* rhombohedral RbPaN2 (space group R-3m, No. 166): r²SCAN volume 18.9 Å³/atom